First-principles data

PBE run on barium cobalt beryllium arsenide (BaCoBeAs2) (space group #119) finished: ΔH_f = -0.54 eV/atom
r²SCAN run on α-phosphorus(V) nitride (space group #15) finished: theoretical band gap = 4.15 eV [expt.: P3N5 (amorphous): optical gap = 5.1 eV (film, approximate value)]
r²SCAN+rVV10 run on potassium tin antimonide (K3SnSb3) (space group #8) finished: ΔH_f = -0.49 eV/atom
HSE06 run on rubidium copper chloride (RbCu2Cl3) (space group #36) finished: theoretical lowest direct bandgap = 2.84 eV, mass density = 3.40 g cm⁻³